compound; symmetry; case; functional; result
GaAl3N3P; Amm2; uniaxial strain ε = -1% along [010]; mBEEF; "strain energy 1.016 meV per atom; uniaxial stress (+ tensile, − compressive) -2.399 GPa"
Mg6SiO8; Fm-3m; -; GGA-PBEsol; compression modulus 150 GPa